Computed values

formula	case	theory	remark	vertical level above valence band of 4H-SiC (charge +2 to +1) [eV]	relaxation energy after the vertical transition (charge +2 to +1) [eV]	mass-weighted displacement ΔQ between the charge states (+2/+1) [amu^½ Å]
interstitial O near the interface of SiO2 on 4H-SiC(1-100)	0.1 Å into the amorphous SiO2 from interface 2, bonded to 1 C + 2 Si at charge +2, bonded to 2 Si at charge -2	HSE06	one site in one model; this method missed its lab check	1.32	1.05	1.7